First-principles data

Compound; Symmetry; System; Theory; Remark; Ionization energy [eV]; lab value
tetragonal AgI; P4/nmm; sheet, 1 layer; PBE+D3; -; 5.6; -
Mg2ZnSTe2; P3m1, trigonal; (11-20) facet, film thickness 6.5 Å; PBE+D3(BJ); -; 5.6; -
diamond-cubic Ge; Fd-3m; (001) surface, 7.2 Å film, hydrogen-capped; PBE; -; 5.0; -
PbSnTe2; P4/mmm, tetragonal; (110) facet, film thickness 9.5 Å; PBEsol; -; 4.1; -
aluminum arsenide; -; (110) facet, film thickness 4.0 Å; WC; -; 5.7; AlAs (F-43m): ionisation energy = 6 eV
Bi2Te3; -; sheet; r2SCAN; -; 5.6; -
rutile germania; -; (100) facet, film thickness 8.9 Å; PBE+D3(BJ); -; 8.4; -
monoclinic InSe; C2/m; sheet, 3 layers; PBE+D3; -; 5.4; -
BaPbSSe; R3m, rhombohedral; (11-20) facet, film thickness 9.0 Å; WC; -; 3.8; -
LiCuBr2; P-4m2, tetragonal; two-dimensional structure, 1-layer slab; HSE06; -; 6.7; -
gallium sesquisulfide; R-3c, rhombohedral; (11-20) facet, film thickness 6.2 Å; HSE06@PBE; -; 6.9; -
monoclinic hafnia; -; (010) facet, film thickness 7.8 Å; AM05; -; 3.5; -
GeBi2Te4; R3m, rhombohedral; two-dimensional structure, 1-layer slab; PBE; doubtful; 5.3; -
β-lead(II) fluoride; -; (111) facet, film thickness 3.5 Å; LDA; -; 7.3; -
HfSSe; Cm, monoclinic; two-dimensional structure, 2 layers thick; LDA; -; 5.9; -
chalcopyrite silver indium diselenide; -; (110) facet, film thickness 6.6 Å; HSE06; -; 6.3; -